Compound & System & Theory & Remark & Quadrupolar coupling C_Q(²H) [MHz] & Asymmetry η$_{Q}$ of the quadrupole coupling tensor \\
\hline
underdense amorphous InGaZnO$_{4}$ of density 5.24 g/cm³ & H atom (neighbours Ga at 1.59 Å (which has 3 O), Zn at 1.89 Å (3 O); nearest O at 2.68 and 2.70 Å) at an O vacancy holding two H (charge 0; as two H on metals; the missing O was bonded to 2 Ga and 2 Zn; nearest metals Ga at 1.8 Å, Zn at 2.1 Å, Ga at 2.7 Å, Zn at 2.7 Å and Zn at 3.6 Å) & LAK on r2SCAN geometries & such values missed their lab check, which had only other elements; a learned potential made the glass; includes a lasting rearrangement of the glass & 0.075 & 0.24 \\